Simulation summary

* zinc-blende InAs (F-43m): DFT (PBEsol) shortest In–As distance around In (×4) 2.65 Å